DFT results

formula; system; theory; remark; result
*Ir(CH2CHCH2)(CO)3 → *Ir(CH2CCH2)(CO)3 + *H on CO*-precovered Ir(211), 7.7 CO* nm⁻²; 1.82 nm² of surface per periodic cell; RPBE//rev-vdW-DF2; the top lies below the separated reactants or products; "transition-state level on the energy profile, with the gas-phase reactant as zero 0.85 eV; change in apparent activation energy relative to the clean surface, both measured from the gas phase 2.52 eV"
the reaction Ru(MeCp)2* → Ru(cyclo[C(CH2)CHCHCHCH])(MeCp)* + H* on Ru(0001) precovered with 7.5 O per nm²; 1.59 nm² cell; rev-vdW-DF2; "this method missed its lab check on clean surfaces' barriers; the barrier may be too high, as the path starts above the reactants' lowest state; any barrier to entering the layer is left out"; transition-state level on the energy profile, with the gas-phase reactant as zero -0.53 eV
dissociation of adsorbed RhF6 into adsorbed RhF5 and F on F-precovered Rh(111) (9.9 F atoms per nm²); 1.01 nm² of surface per periodic cell; rev-vdW-DF2; "this method missed its lab check on clean surfaces' barriers; any barrier to entering the layer is left out"; transition-state level on the energy profile, with the gas-phase reactant as zero -1.23 eV
the reaction MoF5* → MoF4* + F* on Mo(110) precovered with 7.1 CH3 per nm²; 1.12 nm² cell; optB88-vdW//rev-vdW-DF2; "the same calculation in rev-vdW-DF2 missed its lab check on clean surfaces' barriers; the barrier may be too high, as the path starts above the reactants' lowest state"; "transition-state level on the energy profile, with the gas-phase reactant as zero -2.23 eV; change in apparent activation energy relative to the clean surface, both measured from the gas phase 1.77 eV"
reaction Mo((CH3)3CN)2(N(CH3)2)2* → Mo((CH3)3CN)2(N(CH3)2)* + N(CH3)2* on Si-terminated tetragonal MoSi2(112) precovered with 2.4 N(CH3)2 per nm²; 1.65 nm² of surface per periodic cell; RPBE//rev-vdW-DF2; "the surface itself rearranges; the layer rearranges into a higher form than its reference, and a lower one may exist"; transition-state level on the energy profile, with the gas-phase reactant as zero 3.16 eV
the reaction SiH4* → SiH3* + H* on Ni-terminated δ-Ni2Si(100) (axes b < a < c) precovered with 1.9 (EtCp) per nm²; 1.57 nm² cell; rev-vdW-DF2; "this method missed its lab check on clean surfaces' barriers; any barrier to entering the layer is left out; the top lies below the separated reactants or products"; transition-state level on the energy profile, with the gas-phase reactant as zero -1.29 eV